When RuZn2Cu4 (R3m) is calculated with PET-OMat-S (machine-learned potential), the G_VRH is 46.36 GPa, the Young's modulus E in the Hill approximation is 124.7 GPa, the elastic stiffness constant C11 is 224.4 GPa, the elastic stiffness constant C12 is 107.4 GPa, the elastic stiffness constant C13 is 85.04 GPa and the elastic stiffness constant C33 is 209.0 GPa.